Computed values

Formula, Symmetry, System, Theory, Result
monoclinic As₂Se₃, "P2₁/c, monoclinic", interstitial copper, r2SCAN+rVV10, "nearest-neighbour distance d_NN of Cu (neighbour: Se), charge +1 2.38 Å; nearest-neighbour distance d_NN of Cu (neighbour: As), charge -1 2.33 Å"
ZnSe, -, interstitial copper, hybrid DFT (HSE06), "nearest-neighbour distance d_NN of Cu (neighbour: Se), charge +1 2.48 Å"